1. Ti₂AuZn [I4/mmm], same cell size and shape as Ti₂PdZn: HSE06 calculated band-gap energy 0.00 eV
2. InAlS₃ [R3c]: PBEsol hole effective mass (harmonic mean over directions) 0.654 mₑ, arithmetic mean of the Voigt and Reuss shear moduli 39.23 GPa, Hill-averaged Young's modulus 102.5 GPa, elastic tensor component C11 153.7 GPa, elastic tensor component C12 72.58 GPa
3. YHOSe [P2₁/m], -3% (001) biaxial strain: MACE-MPA-0+D3(BJ) (machine-learned potential) energy difference ΔE with respect to the unstrained lattice 12.67 meV/atom, mean in-plane stress σ∥ (positive = tensile) -4.130 GPa
4. AuLiCuPSe4 [I-4]: r²SCAN+SOC volume 22.2 Å³ per atom
5. magnesium metaphosphate [P-31m], same cell size and shape as MgAs₂O₆: HSE06 calculated band-gap energy 5.68 eV
6. AgHfVO₅ [C2/c]: evGW@r²SCAN calculated band-gap energy 5.06 eV
7. As2SSe2 [R-3m], +3% biaxial strain in the (0001) plane, other dimensions held: CHGNet 0.3.0+D3(BJ) (machine-learned potential) energy difference ΔE with respect to the unstrained lattice 8.125 meV/atom, mean in-plane stress σ∥ (positive = tensile) 1.950 GPa
8. Ca₂Ga₄Se₇S [Pm]: PBEsol volume 24.1 Å³ per atom
9. LaZrTaO₆ [P4₂nm]: SevenNet-l3i5 (machine-learned potential) ΔEf -3.18 eV atom⁻¹
10. Na4GaICl4 [C2/m]: PBEsol average electron effective mass 0.69 mₑ
11. ZnZr2Ti [P4/mmm]: r²SCAN ρ0λ within the basal plane 9.038 10⁻¹⁶ Ω m², ρ0 × λ (∥ c) 12.75 10⁻¹⁶ Ω m²
12. CaMgPd2Ga2 [P-3m1]: r²SCAN phonon resistivity ρph perpendicular to c at T = 300 K 10.81 μΩ·cm, phonon contribution to the c-axis resistivity at 300 K 43.97 μΩ·cm, λep 0.542, electron mean free path at 300 K 9.561 nm
13. Ag₄Pd₄Ge [I4/mmm]: PBEsol average DOS within approximately ±0.2 eV of the Fermi level 0.394 states/eV per atom
14. cinnabar-type mercury selenide: LDA lowest zone-center optical phonon frequency (negative if imaginary) 28.71 cm⁻¹
15. LiNbOsSn [F-43m]: r²SCAN ΔEf -0.37 eV atom⁻¹
16. Cd₄Zn₂SeS₃Te₂ [C2], -3% (001) biaxial strain: HSE06 calculated lowest direct band-gap energy E_dir 1.547 eV, energy difference ΔE with respect to the unstrained lattice 9.352 meV/atom, mean in-plane stress σ∥ (positive = tensile) -1.898 GPa
17. LaNiCuSi₂ [I-4m2]: MACE-MPA-0 (machine-learned potential) volume 16.8 Å³ per atom
18. Mg₆ZnO₇ [Immm]: PET-OMAD-S (machine-learned potential) (remark: without LO-TO splitting) maximum zone-center phonon frequency (no LO-TO splitting) 637 cm⁻¹
19. ordered Hg₀.₅Mg₀.₅S [P3m1]: PBEsol elastic tensor component C13 42.45 GPa, elastic tensor component C33 88.84 GPa, elastic tensor component C44 13.73 GPa, Voigt-Reuss-Hill Poisson ratio ν_VRH 0.374, polycrystalline longitudinal sound velocity 4.004 km s⁻¹, isotropic aggregate VS 1.797 km s⁻¹
20. Cu₂In₂B [Immm]: r²SCAN ρ 8.022 g/cm³, average nearest-neighbour interatomic distance 2.411 Å, unit cell dimension a 3.659 Å, lattice constant b 4.930 Å, lattice parameter c 8.437 Å, mean Cu-site bond distance (CN = 2) 2.173 Å
21. YScCS [R3m]: r²SCAN volume 17.1 Å³ per atom
22. CsAgCdSe2 [Cmme]: TASK hole effective mass (harmonic mean over directions) 0.928 mₑ
23. ordered In₀.₅Al₀.₅N [P3m1]: r²SCAN lowest zone-center optical phonon frequency (negative if imaginary) 151.5 cm⁻¹, κl,avg (300 K) 92.22 W/m·K, basal-plane (⊥ c) lattice thermal conductivity at T = 300 K 100.3 W/m·K, lattice thermal conductivity κL along c at 300 K 75.99 W/m·K, mean κ_lat of the monoisotopic crystal at T = 300 K 93.20 W/m·K
24. Ca₂LaNbO₆ [R3], -2% (0001) biaxial strain: r²SCAN energy difference ΔE with respect to the unstrained lattice 9.189 meV/atom, mean in-plane stress σ∥ (positive = tensile) -5.171 GPa
25. SrZn₂AlSi [I4mm]: PBEsol ΔEf -0.31 eV atom⁻¹
26. Cs₃KH₄O₄ [P1]: r²SCAN total (electronic + ionic) dielectric constant 10.9
27. ordered Sn₀.₁Si₀.₃Ge₀.₆ [Cm], at 4 GPa: HSE06 calculated lowest direct band-gap energy E_dir 1.089 eV
28. potassium metagallate [I-42d]: OFR2 hole effective mass (harmonic mean over directions) 1.789 mₑ
29. LaLiOSe [P4/nmm]: vdW-DF-C09 volume 18.6 Å³ per atom
30. MgLa2Zn [Fm-3m]: HSE06 calculated band-gap energy 0.00 eV
31. η-AuSn₄ [Ccce], -0.8% (010) biaxial strain: r²SCAN longest Sn–X distance (X = first-shell neighbor) 3.062 Å, (010) out-of-plane strain 0.816 %
32. GaAl₅PAs₅ [P3m1], -2.4% (0001) biaxial strain: GFN1-xTB (tight binding) volume 21.2 Å³ per atom